1. formation of CH<sub>3</sub>CH(CH<sub>3</sub>)CH<sub>3</sub>* and Al* from Al(CH<sub>3</sub>CH(CH<sub>2</sub>)CH<sub>3</sub>)* and H* on the Al/Ni-terminated (110) surface of NiAl: RPBE//rev-vdW-DF2 activation barrier from reactants adsorbed at infinite separation 1.85 eV
2. reaction SiH<sub>4</sub>* + Cl* → SiH<sub>3</sub>* + HCl* on Mo(110) precovered with 8.9 Cl per nm², 1.12 nm² cell: rev-vdW-DF2 (remark: this method missed its lab check on clean surfaces' barriers; an adsorbed state may be short-lived; it may split as it lands; a lower path, on which other bonds change too, may exist; only an estimate, as no saddle converged) activation barrier from reactants adsorbed at infinite separation 1.88 eV
3. H<sub>2</sub>O* + Cl* → HCl* + OH* on Al<sub>3</sub>Sc(111) (Al/Sc termination): RPBE//rev-vdW-DF2 activation barrier from reactants adsorbed at infinite separation 0.89 eV
4. the reaction H2O2* + Cl* → OOH* + HCl* on Ni(111): optB88-vdW//rev-vdW-DF2 (remark: the same calculation in rev-vdW-DF2 missed its lab check; only an estimate, as no saddle converged; a reactant or product has no intact minimum) activation barrier from reactants adsorbed at infinite separation 0.93 eV
5. reaction H2* + F* → HF* + H* on Ru/Si-terminated CsCl-type RuSi(110): r2SCAN+rVV10//rev-vdW-DF2 (remark: the same calculation in rev-vdW-DF2 missed its lab check) activation barrier from reactants adsorbed at infinite separation 0.98 eV
6. Si<sub>3</sub>H<sub>8</sub>* + Cl* → SiH<sub>3</sub>SiH<sub>2</sub>SiH<sub>2</sub>* + HCl* on the Si-terminated (10-11) surface of hexagonal MoSi<sub>2</sub>: rev-vdW-DF2 (remark: this method missed its lab check; a lower path, on which other bonds change too, may exist) activation barrier from reactants adsorbed at infinite separation 1.71 eV
7. the reaction Ti(NH)F3* + H* → Ti(NH)F2* + HF* on N/Ti-terminated TiN(100): optB88-vdW//rev-vdW-DF2 (remark: the same calculation in rev-vdW-DF2 missed its lab check; freeing the products takes more than this barrier; only an estimate, as no saddle converged; a reactant or product has no intact minimum) activation barrier from reactants adsorbed at infinite separation 1.80 eV
8. reaction Mo(N(CH3)2)2* + H* → Mo(N(CH3)2)* + HN(CH3)2* on Mo/N-terminated β-Mo2N(001): r2SCAN+rVV10//rev-vdW-DF2 (remark: the same calculation in rev-vdW-DF2 missed its lab check; the saddle is only one stage's, and another may be higher; DFT didn't follow the whole path) activation barrier from reactants adsorbed at infinite separation 1.59 eV
9. Langmuir–Hinshelwood step cyclo[CCHCHCHCHCH](a) + O(a) → cyclo[CCCHCHCHCH](a) + OH(a) over Ir(211): r2SCAN+rVV10//rev-vdW-DF2 (remark: the same calculation in rev-vdW-DF2 missed its lab check) activation barrier from reactants adsorbed at infinite separation 1.88 eV
10. *CHCH<sub>2</sub>OH + *O → *CCH<sub>2</sub>OH + *OH on Ru(0001): RPBE//rev-vdW-DF2 activation barrier from reactants adsorbed at infinite separation 1.44 eV
11. reaction Co(acac)* + O* → Co* + CH3C(O)2CHC(CH3)O* on Co(0001), acac: acetylacetonate: r2SCAN+rVV10//rev-vdW-DF2 (remark: the same calculation in rev-vdW-DF2 missed its lab check; only an estimate, as no saddle converged) activation barrier from reactants adsorbed at infinite separation 1.25 eV
12. conversion of Ta(CH<sub>3</sub>CH(CH<sub>2</sub>)CH<sub>3</sub>)I4* + H* to TaI<sub>4</sub>* + CH<sub>3</sub>CH(CH<sub>3</sub>)CH<sub>3</sub>* over the Al-terminated (110) surface of Al<sub>3</sub>Ta: rev-vdW-DF2 (remark: this method missed its lab check) activation barrier from reactants adsorbed at infinite separation 0.49 eV
13. reaction Rh(acac)(cod)* + O* → Rh(acac)* + cyclo[CH(O)CH2CH2CHCHCH2CH2CH]* on Rh(111), acac: acetylacetonate, cod: 1,5-cyclooctadiene: RPBE//rev-vdW-DF2 (remark: the path may rise further; only an estimate, as no saddle converged) activation barrier from reactants adsorbed at infinite separation 2.66 eV
14. surface reaction MoO(OH)Cl<sub>2</sub>* + H* → MoOCl<sub>2</sub>* + H<sub>2</sub>O* on the Si-terminated Mo<sub>3</sub>Si(110) surface: optB88-vdW//rev-vdW-DF2 (remark: the same calculation in rev-vdW-DF2 missed its lab check; a lower path, on which other bonds change too, may exist; only an estimate, as no saddle converged) activation barrier from reactants adsorbed at infinite separation 1.66 eV
15. reaction of adsorbed Ta(NH)Br<sub>4</sub> with adsorbed H to form adsorbed Ta(NH)Br<sub>3</sub> and HBr on the N-terminated (10-11) surface of ε-TaN: RPBE//rev-vdW-DF2 (remark: only an estimate, as no saddle converged; the top lies below the separated reactants or products) activation barrier from reactants adsorbed at infinite separation 1.61 eV
16. the reaction NH3* + Br* → NH2* + HBr* on Si-terminated C54-TiSi2(111): r2SCAN+rVV10//rev-vdW-DF2 (remark: the same calculation in rev-vdW-DF2 missed its lab check) activation barrier from reactants adsorbed at infinite separation 1.22 eV